Crystal; Case; Theory; Remark; Activation barrier from the separately adsorbed reactants [eV]
the reaction Al(CH3)* + H* → Al* + CH4* on Co(0001); -; rev-vdW-DF2; this method missed its lab check; 1.94
SiH4* + Cl* → SiH3* + HCl* on the Si-terminated TiSi(210) surface (b < c < a); -; RPBE//rev-vdW-DF2; only an estimate, as no saddle converged; 1.30
elementary step Rh(C2H5)Cl2* + H* → RhCl2* + C2H6* on Al/Rh-terminated RhAl(110); -; rev-vdW-DF2; this method missed its lab check; 0.83
NH2(a) + O(a) → NH(a) + OH(a) on RuAl(100) (Al-terminated); -; RPBE//rev-vdW-DF2; a lower minimum lies just before the saddle; 0.77
conversion of adsorbed Ta(CH3)3Cl2 and adsorbed SiCl3 into adsorbed Ta(CH3)3Cl and adsorbed SiCl4 on Si-terminated TaSi2(10-12); -; rev-vdW-DF2; this method missed its lab check; 1.69
reaction of MoCl* with H* forming Mo* and HCl* on Mo(111); -; optB88-vdW//rev-vdW-DF2; "the same calculation in rev-vdW-DF2 missed its lab check; freeing the products takes more than this barrier; the saddle is mainly another motion than the bond's breaking; a reactant or product has no intact minimum"; 2.56
the reaction CoCl2* + SiCl3* → CoCl* + SiCl4* on Si-terminated CoSi2(111); -; optB88-vdW//rev-vdW-DF2; "the same calculation in rev-vdW-DF2 missed its lab check; further bonds break past the saddle"; 1.05
elementary step cyclo[C(CH(CH3)2)CHCHC(CH3)(O)CHCH]* + O* -> cyclo[C(CH(CH3)2)CHCC(CH3)(O)CHCH]* + OH* on the Ru(10-15) surface; -; RPBE//rev-vdW-DF2; a much lower path may exist; 2.09
reaction TaNF* + H* → TaN* + HF* on N-terminated ε-TaN(10-11); -; optB88-vdW//rev-vdW-DF2; "the same calculation in rev-vdW-DF2 missed its lab check; a reactant or product has no intact minimum"; 3.82
the reaction W(OH)* + H* → W* + H2O* on W(110); -; RPBE//rev-vdW-DF2; "the saddle is only one stage's, and another may be higher; DFT didn't follow the whole path"; 1.84
reaction AlH2* + CuI* → AlH2I* + Cu* on Cu(111); -; rev-vdW-DF2; "this method missed its lab check; close to its periodic image, so may depend on the cell's size; a lower minimum lies just before the saddle; the top lies below the separated reactants or products"; -0.08
reaction Ir(MeCp)* + H* → Ir* + MeCpH* on Ir(111); MeCpH: 1-methylcyclopentadiene; RPBE//rev-vdW-DF2; "the saddle is only one stage's, and another may be higher; a much lower path may exist; DFT didn't follow the whole path"; 2.47